Computed values

According to r²SCAN, Ge₃Si₂C (space group P3m1) (uniaxial strain ε = +3% along [0001]) has a volume per atom of 19 Å3/atom. At the GGA-PBEsol level, AuAsSe (space group P21/m) (at 6 GPa) shows a volume per atom of 19 Å3/atom. According to GGA-PBEsol, lead mercury sulfide (Pb₅HgS₆) (space group C2/m) (biaxially strained by +0.8% in the (001) plane) has a volume per atom of 25 Å3/atom. At the GGA-PBEsol level, GaAl₄NP₄ (space group Imm2) (uniaxial strain ε = +1% along [001]) shows a volume per atom of 18 Å3/atom.